Computed values

We ran r2SCAN on PBEsol geometries on random substitution of rhodium by niobium in elemental rhodium (space group Fm-3m) (2.9 defects per 100 lattice sites) and found that its approximate Rh share of the projected DOS at the Fermi level is 99 % and its approximate Nb share of the projected DOS at the Fermi level is 1 %.